Calculations on LaNiBP (P4/nmm, no. 129) with PBEsol yield a bulk modulus of 115 GPa.
Calculations on CaHfO2F2 (R3m, no. 160) with SevenNet-l3i5 (machine-learned potential) yield a bulk modulus of 124 GPa.
With MACE-MPA-0 (machine-learned potential), we obtain for Cd2SeS (P-4m2) a bulk modulus of 44 GPa.
With PBE, we obtain for chalcopyrite cadmium tin diphosphide a bulk modulus of 57 GPa.
Calculations on WSnTe2Se2 (P-1, no. 2) with PET-OMAD-S (machine-learned potential) yield a bulk modulus of 27 GPa.
Calculations on TiRuO4 (I41md) with MACE-MPA-0 (machine-learned potential) yield a bulk modulus of 219 GPa.
Calculations on Y2ScIn3AlGaN8 (Cm, no. 8) with PET-OMAD-S (machine-learned potential) yield a bulk modulus of 178 GPa.
Calculations on Mg2SnSiN4 (I-4, no. 82) with PBEsol yield a bulk modulus of 151 GPa.
With MACE-MPA-0 (machine-learned potential), we obtain for TaW3Ge4Si4 (Cm, no. 8) a bulk modulus of 212 GPa.
Calculations on Ga4Sc2AlInO12 (P1, no. 1) with SevenNet-0 (machine-learned potential) yield a bulk modulus of 141 GPa.
Calculations on Al4PSbAs2 (I-4, no. 82) with PBEsol yield a bulk modulus of 70 GPa.
Calculations on Pt5Au3Ag2 (P1, no. 1) with PET-OMat-S (machine-learned potential) yield a bulk modulus of 168 GPa.
Calculations on CaZrO3 (calcium zirconium oxide) (Imma, no. 74) with rigid-ion Morse (force field) yield a bulk modulus of 187 GPa. As measured, CaZrO3 (Pnma) has a bulk modulus of 154 GPa.
Calculations on 2H-SiGe with GFN1-xTB (tight binding) yield a bulk modulus of 76 GPa.
With rigid-ion Morse (force field), we obtain for Mg2TiGeO6 (R3) a bulk modulus of 176 GPa.
Calculations on K8Se3S (Pm-3m, no. 221) with r2SCAN yield a bulk modulus of 18 GPa.
With SevenNet-l3i5 (machine-learned potential), we obtain for PtNiAl3 (P3m1, no. 156) a bulk modulus of 153 GPa.
Calculations on ThGeO4 (I41/amd) with MACE-MPA-0 (machine-learned potential) yield a bulk modulus of 149 GPa. When ThGeO4 (I41/amd) is measured, the bulk modulus is 186 GPa (zircon).
With PBEsol, we obtain for Ag4Al3GaO8 (R-3m, no. 166) a bulk modulus of 168 GPa.
With PET-OMAD-S (machine-learned potential), we obtain for InGa5Al3Sb3As6 (P31m) a bulk modulus of 58 GPa.
Calculations on Cd2Hg5Te7 (R3m) with PET-OMat-S (machine-learned potential) yield a bulk modulus of 34 GPa.
Calculations on LaAc3 (Pm-3m, no. 221) with r2SCAN yield a bulk modulus of 22 GPa.
With r2SCAN, we obtain for GaBP2 (R3m) a bulk modulus of 113 GPa.
Calculations on ScInN2 (P4/mmm) with PBE yield a bulk modulus of 176 GPa.
With PET-OMAD-S (machine-learned potential), we obtain for HfZr3Se7S (C2, no. 5) a bulk modulus of 48 GPa.
With PBE, we obtain for In6As5P (Cm, no. 8) a bulk modulus of 50 GPa.
With SevenNet-0 (machine-learned potential), we obtain for Cd3F2Br2Cl2 (Fmmm) a bulk modulus of 28 GPa.
Calculations on TaVN2 (P-6m2) with SevenNet-0 (machine-learned potential) yield a bulk modulus of 365 GPa.
Calculations on CdSnPbCl6 (P312) with PET-OMat-S (machine-learned potential) yield a bulk modulus of 33 GPa.
Calculations on Cd4ZnHg3Se8 (Cm, no. 8) with Stillinger-Weber (force field) yield a bulk modulus of 55 GPa.
Calculations on TaV3O8 (C2/m, no. 12) with CHGNet 0.3.0 (machine-learned potential) yield a bulk modulus of 199 GPa.
With MACE-MPA-0 (machine-learned potential), we obtain for Ga4AlP5 (R3m, no. 160) a bulk modulus of 83 GPa.